DFT results

DFT (PBEsol) predicts that the point defect Pd_Ni (site 4 of 4) in Ni₇Pt (C2/m) (3.57% Pd doping) has an a of 8.704 Å, a lattice parameter b of 5.027 Å, a lattice constant c of 4.344 Å, an average distance from the dopant site to its 12 nearest neighbors of 2.557 Å and a change in average atomic volume of 1.267 %.